DFT results

Calculations on the 18 O atoms (those within 4 Å of the defect) at an O vacancy with one H 2.5 Å away (charge +1; as H on metal; the missing O was bonded to 3 Ga; the metals nearest to the vacant site are Ga at 1.8 Å, Ga at 2.2 Å, Ga at 2.3 Å, Zn at 2.8 Å and Ga at 3.1 Å) in amorphous phase of In-Ga-Zn-O with 1:4:1 cation stoichiometry with r²SCAN (remark: not checked against measurements; a learned potential made the glass; without the cell's charged background, about 0.2 eV higher per unit of positive charge) yield a mean initial-state O 1s binding-energy shift (relative to the same atoms without the defect) of -0.02 eV. Calculations on HfO2 (amorphous, initially bare) after HF adsorption to a surface coverage of 15.1 per square nanometer (simulation cell with a 1.20 nm² cross-section parallel to the surface) with r²SCAN+rVV10 (remark: a rebuilt layer, which a real surface needn't reach; one patch of a glass that a learned potential made) yield a mean Bader charge before the modification (lifted surface O bonded to 3 H of the added atoms) of -1.32 e and a mean Bader charge after the modification (lifted surface O bonded to 3 H of the added atoms) of -1.24 e. Calculations on a regular As–As bond with an extra H near the interface of As-terminated In0.5Ga0.5As(001) capped by Al2O3 (interface 2: In0.5Ga0.5As(001)/Al2O3, lower In0.5Ga0.5As face, As termination, 1.2 Å into In0.5Ga0.5As) with HSE (remark: one site in one model; a lower state of another sort isn't counted; includes a wider rearrangement of the stack; not checked against measurements) yield a binding energy (positive if bound) relative to a free H atom (charge 0 before and after) of 2.02 eV. Calculations on an O atom (bonded to 2 In and 2 Zn at 1.94 to 2.21 Å) in amorphous phase of In-Ga-Zn-O with 5:1:6 cation stoichiometry (defect-free, melt-quenched sample 5) with HSE06 on r²SCAN geometries (remark: such values missed their lab check; a learned potential made the glass) yield a quadrupole coupling C_Q of ¹⁷O of 1.97 MHz. Calculations on the surface dissociation step SiCl2I* + * → SiCl2* + I* on Si/Ti-terminated Ti5Si3(0001) with r²SCAN+rVV10//rev-vdW-DF2 (remark: not checked against measurements; run without spin, with rev-vdW-DF2's change with spin added; the program warned about an electronic state) yield a reaction energy (each species adsorbed separately) of -1.51 eV. With r²SCAN+rVV10, we obtain for Ge-doped t-Hf0.75Zr0.25O2 (P42/nmc, 6.25% Ge on cation sites) (cell and ions relaxed to zero stress, single Hf23Zr7Ge2O64 SQS cell) (remark: not checked against measurements) a shortest edge of the pseudocubic cell of 5.047 Å, a middle edge of the pseudocubic cell of 5.051 Å and a longest edge of the pseudocubic cell of 5.197 Å. With r²SCAN+rVV10, we obtain for a bilayer of GaSe-type Ga2SeTe (Te-Ga-Ga-Se from the bottom) on ZrSe2 with its upper layer shifted 5/12 of the cell's long diagonal from AbC CaaC stacking (A/B/C positions listed from the lowest plane, anions capitalized, commensurate cell from straining to a common lattice, AbC AbbA is at 1/3) (remark: not checked against measurements; rough, as the gap is nearly or fully closed) an energy relative to AbC AbbA stacking of 10.57 meV per unit cell, an interlayer spacing between the facing atomic planes of 3.379 Å and an electrostatic potential step (vacuum above minus below) of -198.4 mV. Calculations on the gas-phase reaction MoO2(OH)Cl + H2O → MoO2(OH)2 + HCl with ωB97M-V//ωB97X-D3(BJ) (remark: this method missed its lab check on transition metals' reaction enthalpies) yield a reaction enthalpy at 298 K of 21.9 kJ/mol, a Gibbs energy of reaction at 100 °C and 1 bar of 25.8 kJ/mol, a Gibbs energy of reaction at 200 °C and 1 bar of 26.6 kJ/mol, a Gibbs energy of reaction at 300 °C and 1 bar of 27.3 kJ/mol and a Gibbs energy of reaction at 400 °C and 1 bar of 27.8 kJ/mol.